DFT results

hexagonal SnHfAs2 (No. 187)
functional: HSE06
calculated band gap including spin-orbit coupling: 0.00 eV

hexagonal In2EuAs2 (No. 194)
functional: r2SCAN+rVV10
CIELAB lightness L*: 68
colour parameter a*: -2
CIE 1976 b* coordinate: -7
C*_ab: 7

monoclinic MoP2 (No. 12)
functional: r²SCAN
interband ε_2 at 0.5 eV: 12
interband ε_2 at 0.75 eV: 16
interband ε_2 at 1 eV: 19
interband ε_2 at 1.25 eV: 14
interband ε_2 at 1.5 eV: 11
interband ε_2 at 2 eV: 15

monoclinic Au3BiO6 (No. 12)
functional: r²SCAN
n(O 2p) per atom summed over filled states: 4.9
centroid of the occupied O 2p PDOS (E_VBM = 0): -4.07 eV